Pd5Ag2Si3 [Cmcm] / r2SCAN / net magnetization 0.0 μB per atom
Co2Al2Si [P-4c2] / r2SCAN / volume 12 Å³/atom
NbFeGe [P-62m] / r2SCAN / maximum local magnetic moment 2.46 Bohr magnetons / saturation magnetization 0.00 T / magnitude of the spin polarization at the Fermi level 0.00 % / FM stabilisation energy against the most favourable competing order -141 meV per magnetic atom
Na2GaMoO4 [R-3m] / r2SCAN+U / G-modulus 66 GPa / elastic modulus 168 GPa
YCuNiS4 [P-1] / r2SCAN+rVV10 / theoretical electronic band gap 0.0 eV
Ti2Co3RuIn2 [Pn-3m] / r2SCAN / G-modulus 80 GPa / elastic modulus 206 GPa
MnAlO3(OH) [Pm] / HSE06 / theoretical direct gap Eg^dir 3.24 eV
Sr2La2O5 [P21/m] / r2SCAN / volumetric mass density 5.76 g/cm^3 / formation energy ΔEcp relative to the most competing phases 35 meV atom⁻¹ / crystal binding energy relative to isolated atoms 6.18 eV per atom
CrNiC [Pmn21] / r2SCAN / volume 10 Å³/atom
NaAl22As13Te14 [F-43m], (331) surface / r2SCAN (remark: perhaps lowered by a distortion) / E_surf 0.7 J/m^2
CaBi(PO4)Cl2 [P-1] / r2SCAN+rVV10 / average discharge voltage to a 1.5 V cutoff vs. Li metal 2.65 V / lithium storage capacity with a lower cutoff voltage of 1.5 V 194 mAh/g / ΔV/V (Li half-cell, discharged to 1.5 V) 11 % / share of the capacity that could be charge-compensated by complete reduction of bismuth 100 %
LaNi2NO5 [P-1] / r2SCAN+U / volumetric mass density 5.14 g/cm^3 / formation energy ΔEcp relative to the most competing phases 59 meV atom⁻¹